DFT results

* Nb₂VNi (space group Ama2): r2SCAN+rVV10 V/N 14.9 A^3/atom